Simulation summary

Calculations on non-crystalline Ni0.5Pd0.5 with r2SCAN meta-GGA (remark: a learned potential made the glass) yield an average coordination number Z of 12.1 and an average bond length of 2.621 Å.
With a learned potential, we obtain for Te55.2Ge31Se13.8 glass a MCN of 2.705.